- reactant complex of the gas-phase oxidative addition Rh(MeCp) + NH3 → RhH(MeCp)(NH2), multiplicity = 3: r²SCAN-D4//ωB97X-D3(BJ) (remark: not checked against measurements) ΔH_298 with respect to the isolated reactants -119.9 kJ/mol
- solid Ni(C12H28NP2Te)2 (C12H28NP2Te has SMILES CC(C)P(N=P([Te-])(C(C)C)C(C)C)C(C)C), P-1 phase, molecular solid, 1 formula unit in each primitive cell: rev-vdW-DF2 (remark: this method missed its lab check on differences between like compounds) ΔZPE of sublimation -5.6 kJ/mol